Computed values

SnRhTi [P6$_{3}$/mmc] by HSE06 => bulk modulus 172 GPa
SnAlAgS$_{4}$ [I-4] by LDA => bulk modulus 40 GPa